Calculated properties

* rhombohedral NaRhF6 (space group R-3, no. 148), (0001) biaxial strain, ε_∥ = -2.4%, ε_⊥ = 0: AM05 net magnetic moment μ 0.2 μB per atom
* monoclinic AlInSi2O7 (space group C2, no. 5): DFT-r2SCAN highest zone-center phonon frequency of the computed cell 1093 cm⁻¹, mixing energy relative to In2Si2O7 and Al2Si2O7 in the C2/m structure -7.619 meV per atom